DFT results

| formula | symmetry | case | theory | remark | enthalpy with the C2/c phase taken as zero [meV atom⁻¹] |
|---|---|---|---|---|---|
| AsS | P6_3/mmc, hexagonal | 4.5 GPa | LDA | doubtful: it includes the strain energy of another functional's geometry | 169.5 |